Simulation summary

## HfO2 (Pca21), F on O's site next to Ti on Hf's site, charge -1, spin 1, on the O site with 3 Hf at a mean 2.10 Å, about C1 symmetry, nucleus: Ti with 6 O at 2.16 to 2.39 Å and 1 F at 2.20 Å, part of the defect and with the most spin
DD-PBE0 on HSE06 geometries results
remark: transition-metal guests' couplings missed their lab check; the electron may be partly the host's own; the orbital term is left out, and may be large
⁴⁷Ti anisotropic hyperfine coupling b (A∥ = a + 2b): -2.38 MHz